Computed values

| Formula | Symmetry | Method | Formation energy per atom [eV per atom] | experiment |
|---|---|---|---|---|
| FeOsO4 | #149 | r2SCAN+U | -1.37 | - |
| NbNiAl | #63 | r2SCAN | -0.49 | - |
| CsMn2AsPo | I4mm | r2SCAN | -0.69 | - |
| LaRh3Ge2 | #191 | r2SCAN | -0.89 | - |
| CaLa3Mn4O12 | Pm | r2SCAN | -2.93 | - |
| Ag2HgSI2 | #36 | PBE | -0.24 | - |
| MoTc2Si | #123 | r2SCAN | -0.27 | - |
| LiMg3ScO5 | R3m | r2SCAN | -2.98 | - |
| Rh2CoSn | #225 | PBE | -0.15 | - |
| Li3Ti3As4 | P-3m1 | r2SCAN | -0.85 | - |
| Nb2IrZn2Ga | #12 | r2SCAN | -0.35 | - |
| K2C3O7 | #5 | PBEsol | -1.59 | - |
| Fe5Si3 | #166 | r2SCAN | -0.23 | Fe5Si3 (P63/mcm): formation enthalpy -245 kJ/mol (298 K) |
| BaCdSi | #109 | r2SCAN | -0.38 | - |
| GdHg7 | #225 | r2SCAN | -0.15 | - |
| KNa2FeF6 | #225 | r2SCAN+U | -2.71 | - |